HSE06 predicts that C30H22 (space group P-1) has a calculated Eg of 3.82 eV.
r2SCAN predicts that lithium manganese neptunium oxide (LiMnNp2O8) (space group Cmmm) has a calculated Eg of 0.80 eV.
r²SCAN+U gives bismuth manganese protactinium oxide (BiMnPaO6) (space group P312) a calculated Eg of 0.89 eV.
HSE06 predicts that AgFe2Br6Cl2 (space group P-1) has a calculated Eg of 1.06 eV.